First-principles data

compound	space group	case	method	remark	result
monoclinic AlNbO4	C2/m	-	r²SCAN	-	equilibrium crystal shape (ECS) elongation 1.05; particle flatness (Wulff model) 1.061; relative area of the most exposed facet family in the Wulff construction 29 %; Wulff-shape surface energy Σγ_hkl A_hkl/ΣA_hkl 0.95 J m-2; nanoparticle formation energy (size 5 nm) -2.994 eV atom⁻¹; sphericity of the Wulff shape 0.87
BaLa2O4	Fd-3m	(111) surface	r²SCAN	perhaps lowered by a distortion	E_surf 0.9 J m-2
orthorhombic Zr₃CTe	Cmcm	(010) surface	r²SCAN	-	r²SCAN adsorption energy of O -3.222 eV
Sc2ZrCo	Pnma	-	r²SCAN	-	cell volume per atom 20 Å³ per atom
orthorhombic tantalum telluride (TaTe₅)	Cmcm	(010) surface	RPBE	-	RPBE adsorption energy of H 0.73 eV; RPBE adsorption energy of Cl 0.20 eV; RPBE adsorption energy difference E_ads(H) − E_ads(Cl) 0.53 eV
orthorhombic Sc-Nb-Ni compound ScNbNi₆	Pmm2	-	r²SCAN	-	bulk elastic modulus 190 GPa
antiperovskite Na₃OCl	-	-	r²SCAN+rVV10	-	calculated density 2.28 g/cc; decomposition energy ΔEd (compound minus competing phases) 10 meV atom⁻¹; cohesive energy of the solid 3.19 eV atom⁻¹
Mg4Te3Se	P-4m2	-	r²SCAN+rVV10	-	formation energy from the elements -1.1 eV atom⁻¹
rhombohedral Y₄Ti₃GeO₁₄	R3̄m	(213̄1) surface	r²SCAN	may be polar	E_surf 1.3 J m-2
trigonal calcium magnesium zinc oxide (CaMg₇Zn₄O₁₂)	P3m1	(112̄0) surface	r²SCAN	-	E_surf 2.1 J m-2
Ta4VSi3	I4/mcm	(001) surface	r²SCAN	-	E_surf 2.5 J m-2
hexagonal sodium niobium selenide (NaNbSe₂)	P6₃/mmc	-	HSE06 with spin-orbit coupling	-	calculated E_gap 1.0 eV